{"compound": "tetragonal rutile tin dioxide", "system": "gallium–aluminum defect pair (Ga(Sn)–Al(Sn)), charge -1, spin 1/2, about Cs symmetry, nucleus: Sn with 6 O at 2.04 to 2.11 Å, 3.6 Å from the atom with the most spin", "method": "PBEsol on HSE06 geometries", "remark": "the isotropic part lacks core polarization", "¹¹⁹Sn isotropic hyperfine parameter [MHz]": 34.5, "¹¹⁹Sn dipolar hyperfine coupling T (A∥ = a_iso + 2T) [MHz]": -0.41}